Ce2O3 (space group P-3m1) / RPBE / site-resolved spin magnetic moment of Ce: 0.83 μ_B
CeTe3 (space group Cmcm, No. 63) / r2SCAN+rVV10 / site-resolved spin magnetic moment of Ce: 0.94 μ_B
CeRhAs (space group Pnma, No. 62) / B3LYP / site-resolved spin magnetic moment of Ce: 1.00 μ_B